Calculated properties

With r²SCAN, we obtain for Hg3Tl (Pm-3m, No. 221) an Im ε_inter at ħω = 0.5 eV of 34, an Im ε_inter at ħω = 0.75 eV of 14, an Im ε_inter at ħω = 1 eV of 6.4, an Im ε_inter at ħω = 1.25 eV of 7.1, an Im ε_inter at ħω = 1.5 eV of 8.8 and an Im ε_inter at ħω = 2 eV of 9.3. With r²SCAN, we obtain for CaRhIr2Ga4 (R-3m, No. 166) an Im ε_inter at ħω = 3 eV of 13 and an Im ε_inter at ħω = 5 eV of 5.6.